When monoclinic CsPF4 (C2, no. 5) is calculated with LDA, the electron effective mass m* is 1.43 m₀.
We ran r²SCAN on KVSe2O8 (C2/m) (remark: doubtful) and found that its electron effective mass m* is 3.18 m₀.